Simulation summary

Calculations on tetragonal Hf<sub>2</sub>NbC<sub>2</sub>N (I4mm) (in the unit cell of Hf<sub>2</sub>ZrC<sub>2</sub>N) with PBE yield a calculated band gap E<sub>g</sub> of 0.00 eV.

With PBEsol, we obtain for Sb2Se5 (Fdd2) a calculated band gap E<sub>g</sub> of 1.02 eV.